Computed values

HISS+SOC predicts that Ga5Al3TeSe7 (space group P3m1) (-0.75% biaxial strain in the (0001) plane) has a theoretical bandgap energy of 0.87 eV.
DD-RSH-CAM gives Al2Se3 (space group P3m1) a theoretical smallest valence-to-conduction band gap at the same k-point of 2.952 eV. Experimentally, Al2Se3 (wurtzite, P63mc) has a band gap of 3.1 eV (298 K).